DFT results

InGa2BAs4 (R3m, rhombohedral), -2.4% biaxial strain in the (0001) plane; r2SCAN meta-GGA; unit-cell parameter a: 3.845 Å; unit-cell edge length c: 39.50 Å; mass density: 5.563 g/cc; mean distance to the closest neighbouring atom: 2.315 Å; shortest In–neighbor distance in the first coordination shell: 2.519 Å; maximum distance from In to its first-shell neighbors: 2.602 Å
Ag2Al2Se3Te (C2, monoclinic), -1% biaxial strain in the (001) plane; r2SCAN meta-GGA; unit-cell parameter a: 12.52 Å; lattice parameter b: 5.982 Å; unit-cell edge length c: 6.225 Å; mass density: 5.095 g/cc; mean distance to the closest neighbouring atom: 2.488 Å; shortest Al–neighbor distance in the first coordination shell: 2.396 Å
Ba2PbSnSe3S (Pm, monoclinic), +2% uniaxial strain along [001]; DFT (PBEsol); unit-cell parameter a: 7.568 Å; lattice parameter b: 4.399 Å; unit-cell edge length c: 7.879 Å; mass density: 5.852 g/cc; mean distance to the closest neighbouring atom: 2.963 Å; shortest Se–neighbor distance in the first coordination shell: 2.830 Å
HfSn3Zr4N2 (Fmmm, orthorhombic); r2SCAN meta-GGA; unit-cell parameter a: 8.675 Å; lattice parameter b: 8.894 Å; unit-cell edge length c: 10.09 Å; mass density: 7.911 g/cc; mean distance to the closest neighbouring atom: 2.424 Å
CaAgSeCl (R-3m, rhombohedral), +1.5% biaxial strain in the (0001) plane; HSE06+D3; unit-cell parameter a: 4.336 Å; unit-cell edge length c: 36.64 Å; mass density: 4.381 g/cc; mean distance to the closest neighbouring atom: 2.764 Å; shortest Se–neighbor distance in the first coordination shell: 2.734 Å; maximum distance from Se to its first-shell neighbors: 2.981 Å
MoSi (Cmcm, orthorhombic); r2SCAN meta-GGA; unit-cell parameter a: 3.068 Å; lattice parameter b: 8.894 Å; unit-cell edge length c: 4.114 Å; mass density: 7.338 g/cc; mean distance to the closest neighbouring atom: 2.453 Å
SO2 (P1), at 1 GPa; HSE06+D3; unit-cell parameter a: 3.886 Å; lattice parameter b: 4.851 Å; unit-cell edge length c: 5.967 Å; mass density: 2.037 g/cc; mean distance to the closest neighbouring atom: 1.422 Å; shortest S–neighbor distance in the first coordination shell: 1.420 Å [measured: SO2 (phase not stated) at ambient pressure: density = 1.928 g/cm³ (82 K)]
LaSH (P-6m2, hexagonal); r2SCAN meta-GGA; unit-cell parameter a: 4.012 Å; unit-cell edge length c: 3.960 Å; mass density: 5.173 g/cc; mean distance to the closest neighbouring atom: 2.560 Å
Zr3VIn2C2 (P3m1, trigonal); r2SCAN meta-GGA; unit-cell parameter a: 3.291 Å; unit-cell edge length c: 14.61 Å; mass density: 7.006 g/cc; mean distance to the closest neighbouring atom: 2.435 Å
LaCoH6 (R-3m, rhombohedral), -1% biaxial strain in the (0001) plane; r2SCAN meta-GGA; unit-cell parameter a: 4.490 Å; unit-cell edge length c: 11.43 Å; mass density: 5.087 g/cc; mean distance to the closest neighbouring atom: 1.636 Å; shortest H–neighbor distance in the first coordination shell: 1.514 Å; maximum distance from H to its first-shell neighbors: 1.514 Å
La2InSbTe6 (Cm); r2SCAN+D3(BJ); unit-cell parameter a: 21.47 Å; lattice parameter b: 4.412 Å; unit-cell edge length c: 7.863 Å; mass density: 5.757 g/cc; mean distance to the closest neighbouring atom: 2.990 Å; β (conventional cell): 97.55 deg
Sb2Se2Te (R-3m, rhombohedral), -1% uniaxial strain along [11-20]; r2SCAN+D3(BJ); unit-cell parameter a: 4.111 Å; unit-cell edge length c: 29.60 Å; mass density: 6.124 g/cc; mean distance to the closest neighbouring atom: 2.866 Å; shortest Sb–neighbor distance in the first coordination shell: 2.799 Å; maximum distance from Sb to its first-shell neighbors: 3.140 Å [measured: unstrained Sb2Se2Te (tetradymite type, R-3m): a = 4.115 Å]
InAl2P3 (I-4m2), +1% uniaxial strain along [001]; r2SCAN meta-GGA; unit-cell parameter a: 3.953 Å; unit-cell edge length c: 17.02 Å; mass density: 3.269 g/cc; mean distance to the closest neighbouring atom: 2.407 Å; shortest P–neighbor distance in the first coordination shell: 2.379 Å; maximum distance from P to its first-shell neighbors: 2.531 Å
YHBr2 (P63/mmc, hexagonal), -1.2% biaxial strain in the (0001) plane; r2SCAN+D3(BJ); unit-cell parameter a: 3.771 Å; unit-cell edge length c: 14.11 Å; mass density: 4.772 g/cc; mean distance to the closest neighbouring atom: 2.541 Å; shortest Br–neighbor distance in the first coordination shell: 2.905 Å; maximum distance from Br to its first-shell neighbors: 2.905 Å
Ge2Si3C2 (R3m), at 6 GPa; r2SCAN meta-GGA; unit-cell parameter a: 3.376 Å; unit-cell edge length c: 60.79 Å; mass density: 4.210 g/cc; mean distance to the closest neighbouring atom: 2.023 Å; shortest Si–neighbor distance in the first coordination shell: 1.866 Å; maximum distance from Si to its first-shell neighbors: 2.356 Å
Nb2Pd (Fmmm), +1% biaxial strain in the (100) plane; r2SCAN meta-GGA; unit-cell parameter a: 3.542 Å; lattice parameter b: 4.342 Å; unit-cell edge length c: 13.17 Å; mass density: 9.582 g/cc; mean distance to the closest neighbouring atom: 2.785 Å; shortest Nb–neighbor distance in the first coordination shell: 2.785 Å